Compound & Symmetry & Case & Theory & Result \\
\hline
monoclinic thallium lead sulfide (Tl2Pb2S3) & C2/m & -2% isotropic strain within the (001) plane & r2SCAN+rVV10 & distance from thallium to the furthest atom in its first coordination sphere 3.264 angstrom; (001) out-of-plane strain 1.876 % \\
triclinic Li2S2ScSe2Tl & P1 & under uniaxial strain of -2.25% in the [010] direction & HSE06 & distance from thallium to the furthest atom in its first coordination sphere 2.639 angstrom; mean transverse normal strain 0.884 % \\